Chlorine on the oxygen site (site 4 of 4) in Cs2V5O13 (space group I4mm, no. 107) (1/26 substitution) was studied in HSEsol, where its calculated max. energy gap near EF equals 2.345 eV, its calculated ε(lowest unoccupied) − ε(highest occupied) equals 2.345 eV, its total spin magnetic moment of the cell equals 3 μB and its maximum spin magnetic moment on a single atom equals 0.757 μB.
Arsenic on the nitrogen site (site 4 of 4) in Mg2SnSiN4 (space group P2_1, no. 4) (1/16 substitution) was studied in optB88-vdW, where its calculated max. energy gap near EF equals 1.587 eV and its calculated ε(lowest unoccupied) − ε(highest occupied) equals 1.587 eV.
Within hybrid DFT (HSE06), Ra2CdBi2 (space group C2/c, no. 15) is found to have a calculated max. energy gap near EF of 0.529 eV and a calculated ε(lowest unoccupied) − ε(highest occupied) of 0.529 eV.
Within DFT (r2SCAN), S substituting for O (site 2 of 2) in MgIn2GeO6 (space group R3) (1 in 24) (remark: doubtful: the cell isn't fully relaxed) is found to have a calculated max. energy gap near EF of 2.289 eV and a calculated ε(lowest unoccupied) − ε(highest occupied) of 2.289 eV.